Computed values

Q: What does r2SCAN meta-GGA give for La2RhSi [P21/m, no. 11] (remark: metallic, and in good metals electrons carry most of the heat)?
A: The ratio of bulk modulus to shear modulus is 3.53, the longitudinal wave velocity is 3.77 km s⁻¹, the transverse sound velocity is 1.71 km s⁻¹, the average speed of sound is 1.93 km s⁻¹, the Debye temperature is 196 K and the κL,min is 0.47 W m-1 K-1.